{"compound": "2H-WS2 (P63/mmc) with 6.25% of the S atoms replaced by P (2.3×10²¹ cm⁻³)", "system": "bulk layered material, ordered neutral dopants, lattice constants fixed at pristine r2SCAN+rVV10 values, SOC neglected", "method": "r2SCAN on r2SCAN+rVV10 geometries", "remark": "not checked against measurements", "ΔEV on doping (host-core aligned) [eV]": 0.273, "fraction of spectral weight preserved at the valence band edge [%]": 88, "fraction of the valence band edge state on phosphorus [%]": 9.9, "dopant-induced CB edge shift (host-core reference) [eV]": 0.062, "spectral weight retained by the conduction band edge [%]": 94, "P character of the CBM [%]": 0.7}